{"formula": "Si(111), with one Cl on each top Si atom", "case": "etch step (*Si)3SiCl + MeOH(g) → (*Si)3Si(OCH3) + HCl(g) (MeOH replacing Cl), 1.15 nm² cell", "xc": "HSE06-D3(BJ)//r2SCAN+rVV10", "remark": "not checked against measurements", "adsorption energy before reaction (negative if bound) [eV]": -0.19, "reaction energy (from the separated reactants to the separated products) [eV]": 0.13, "reaction energy (from the separated reactants to the adsorbed products, before desorption) [eV]": -0.04, "desorption energy of the gaseous product [eV]": 0.18}
{"formula": "amorphous SiO2 with 4.1 OH per nm²", "case": "etch step (*O)3Si(OH) + HCl(g) → (*O)2SiCl(OH) + *OH (HCl breaking the Si-O back bond), at a site where one Si atom starts bonded to O at 1.60, O at 1.63, O at 1.64, O at 1.64 Å, 1.45 nm² cell", "xc": "ωB97M-V//r2SCAN+rVV10", "remark": "not checked against measurements; one patch of a glass that a learned potential made; one site of one small amorphous model; the surface is metastable, as it has a lower form", "adsorption energy before reaction (negative if bound) [eV]": -0.33, "reaction energy (from the separated reactants to the product) [eV]": -0.50, "reaction energy (from the separated reactants to the product, at the best site found) [eV]": -1.07}
{"formula": "H:Si0.5Ge0.5(100)-2×1 (two H per dimer, one on each atom)", "case": "reaction Si-H* + TiCl4 → Si-TiCl3* + HCl (ligand exchange on a hydrogen-ended surface), A = 1.22 nm² per surface cell", "xc": "HSE06-D3(BJ)//r2SCAN+rVV10 with a ωB97M-V cluster correction", "remark": "not checked against measurements; one random arrangement of the alloy", "adsorption energy before reaction (negative if bound) [eV]": -0.56, "reaction energy (from the separated reactants to the separated products) [eV]": 0.80, "reaction energy (from the separated reactants to the adsorbed products, before desorption) [eV]": 0.60, "desorption energy of the gaseous product [eV]": 0.21}
{"formula": "otherwise H-covered Ge(110)", "case": "reaction SiH4(g) → SiH3* + H* (dissociative adsorption) at two bonded surface atoms (bare Ge and bare Ge), 1.36 nm² cell", "xc": "HSE06-D3(BJ)//r2SCAN+rVV10 with a CCSD(T) cluster correction", "remark": "not checked against measurements", "adsorption energy before reaction (negative if bound) [eV]": -0.33, "reaction energy (from the separated reactants to the product) [eV]": -1.71}
{"formula": "hydroxylated wurtzite ZnO(0001), with 5.6 bridging OH per nm²", "case": "reaction O-H* + ZnMe2 → O-ZnMe* + CH4 (first ligand exchange), 1.08 nm² cell", "xc": "RPBE//r2SCAN+rVV10", "remark": "not checked against measurements; the polar slab has an unscreened field", "adsorption energy before reaction (negative if bound) [eV]": 0.26, "reaction energy (from the separated reactants to the separated products) [eV]": -0.99, "reaction energy (from the separated reactants to the adsorbed products, before desorption) [eV]": -0.81, "desorption energy of the gaseous product [eV]": -0.18}
{"formula": "monoclinic HfO2(-111) ALD starting surface with 2.3 terminal hydroxyls and 2.3 bridging hydroxyls (OH) per nm²", "case": "reaction O-H* + Si2Cl6 → O-Si(SiCl3)Cl2* + HCl (first ligand exchange; SiCl3 = trichlorosilyl), A = 1.31 nm² per surface cell", "xc": "r2SCAN+rVV10", "remark": "not checked against measurements", "adsorption energy before reaction (negative if bound) [eV]": -1.65, "reaction energy (from the separated reactants to the separated products) [eV]": -1.54, "reaction energy (from the separated reactants to the adsorbed products, before desorption) [eV]": -2.20, "desorption energy of the gaseous product [eV]": 0.65}
{"formula": "W(110) surface, no adsorbates or surface termination groups", "case": "reaction BCl3 → BCl2* + Cl* (dissociative adsorption), A = 1.13 nm² per surface cell", "xc": "r2SCAN+rVV10", "remark": "not checked against measurements", "adsorption energy before reaction (negative if bound) [eV]": -2.35, "reaction energy (from the separated reactants to the product) [eV]": -3.27, "reaction energy (from the separated reactants to the product, at the best site found) [eV]": -3.43}
{"formula": "fluorinated α-Al2O3(0001), θ(F) = 15.3 nm⁻²", "case": "ligand transfer F* + Si(CH3)4 → CH3* + SiF(CH3)3, which hands CH3 to a top Al atom (originally bonded to 3 O and 3 F), surface area of 1.37 nm² per cell", "xc": "r2SCAN+rVV10", "remark": "not checked against measurements", "adsorption energy before reaction (negative if bound) [eV]": -0.27, "reaction energy (from the separated reactants to the separated products, in the surface's lowest form found) [eV]": 1.32}
{"formula": "β-Si3N4(0001) bearing 6.0 NH2 groups and 6.0 NH groups per nm²", "case": "reaction N-H* + SiMe3Cl → N-SiMe3* + HCl (first ligand exchange), A = 1.50 nm² per surface cell", "xc": "RPBE//r2SCAN+rVV10", "remark": "not checked against measurements", "adsorption energy before reaction (negative if bound) [eV]": 0.16, "reaction energy (from the separated reactants to the separated products) [eV]": 0.99, "reaction energy (from the separated reactants to the adsorbed products, before desorption) [eV]": 1.09, "desorption energy of the gaseous product [eV]": -0.09}
{"formula": "clean germanium (001) surface with a 2×1 reconstruction", "case": "reaction BH3(g) → BH2* + H* (dissociative adsorption; BH2 goes to the Ge atom and H to the Ga atom) at the two atoms of one dimer (bare Ge and bare Ga), A = 2.56 nm² per surface cell", "xc": "r2SCAN+rVV10", "remark": "not checked against measurements", "adsorption energy before reaction (negative if bound) [eV]": -1.49, "reaction energy (from the separated reactants to the product) [eV]": -0.93, "reaction energy (from the separated reactants to the product, at the best site found) [eV]": -1.51}
{"formula": "otherwise clean GaN(11-20)", "case": "reaction NH3(g) + CH3* → NH2* + CH4(g) (exchange with a surface group; the molecule's H atom bonds to the surface group's C atom, and the rest of the molecule stays on the surface) at a surface Ga atom, a neighbouring N bears H, 1.14 nm² cell", "xc": "ωB97M-V//r2SCAN+rVV10", "remark": "not checked against measurements", "adsorption energy before reaction (negative if bound) [eV]": -1.79, "reaction energy (from the separated reactants to the separated products) [eV]": 0.27}
{"formula": "GaP(001)-(2×2), H-covered", "case": "reaction Ga(CH3)3(g) + H* → Ga(CH3)2* + CH4(g) (exchange with a surface group; the molecule's C atom bonds to the surface group's H atom, and the rest of the molecule stays on the surface) at a surface P atom, one hydrogen bonded to each dimer, in-plane cell area 1.18 nm²", "xc": "r2SCAN+rVV10", "remark": "not checked against measurements", "adsorption energy before reaction (negative if bound) [eV]": -0.90, "reaction energy (from the separated reactants to the separated products) [eV]": -0.80, "reaction energy (from the separated reactants to the adsorbed products, before desorption) [eV]": -1.00, "desorption energy of the gaseous product [eV]": 0.20}
{"formula": "bare TiN(100)", "case": "etch step NF3(g) → 2 F (each on 1 Ti) + NF (on 2 Ti) (NF3 breaking its N-F bond), 1.16 nm² cell", "xc": "r2SCAN+rVV10", "remark": "not checked against measurements", "adsorption energy before reaction (negative if bound) [eV]": -0.51, "reaction energy (from the separated reactants to the product) [eV]": -7.51}
{"formula": "AlN (0001) growth surface, 2×2, with N adatoms and H surface coverage", "case": "reaction Ga(CH3)3(g) + H* → Ga(CH3)2* + CH4(g) (exchange with a surface group; the molecule's C atom bonds to the surface group's H atom, and the rest of the molecule stays on the surface) at a surface N adatom, A = 1.00 nm² per surface cell", "xc": "r2SCAN+rVV10", "remark": "not checked against measurements", "adsorption energy before reaction (negative if bound) [eV]": -1.05, "reaction energy (from the separated reactants to the separated products) [eV]": -0.93, "reaction energy (from the separated reactants to the adsorbed products, before desorption) [eV]": -1.20, "desorption energy of the gaseous product [eV]": 0.27}
{"formula": "Cl-terminated Si(001)-(2×1) with one subsurface C atom directly below the reaction site", "case": "reaction H2(g) + Cl* → H* + HCl(g) (exchange with a surface group; the two bonds swap partners) at a surface Si atom, A = 2.36 nm² per surface cell", "xc": "ωB97M-V//r2SCAN+rVV10", "remark": "not checked against measurements", "adsorption energy before reaction (negative if bound) [eV]": -0.04, "reaction energy (from the separated reactants to the separated products) [eV]": 0.70, "reaction energy (from the separated reactants to the adsorbed products, before desorption) [eV]": 0.55, "desorption energy of the gaseous product [eV]": 0.15}
{"formula": "hydrogen-passivated (2×1) reconstruction of the germanium (001) surface, outside the reaction site", "case": "reaction Si2H6(g) → SiH3* + SiH3* (dissociative adsorption; SiH3 goes to the Ge atom and SiH3 to the Sn atom) at the two atoms of one dimer (bare Ge and bare Sn), A = 2.56 nm² per surface cell", "xc": "RPBE//r2SCAN+rVV10", "remark": "not checked against measurements", "adsorption energy before reaction (negative if bound) [eV]": 0.21, "reaction energy (from the separated reactants to the product) [eV]": -0.92}